formula; system; functional; remark; log10 of the uptake rate on Ru(0001) over that on SiO2 (250 °C); log10 of the uptake rate on Ru(0001) over that on SiO2 (400 °C); log10 of the uptake rate on Ru(0001) over that on SiO2 (550 °C)
bare Ru(0001) versus amorphous SiO2 with 4.1 OH per nm²; "initial uptake of MoCl5 after the inhibitor aniline (100 Pa; a full layer wherever it stays), precursor at 10 Pa"; transition-state theory on optB88-vdW//r2SCAN+rVV10 (no better than guessing on published processes); "r2SCAN+rVV10 missed its lab check on sticking probabilities; first steps on ideal surfaces, not a film's selectivity; one patch of a glass that a learned potential made; the slab has a lower form; this approach missed its lab check on selectivity; uptake on Ru(0001) may be too high; uptake on SiO2 may be too low"; 0.0; 0.4; 1.0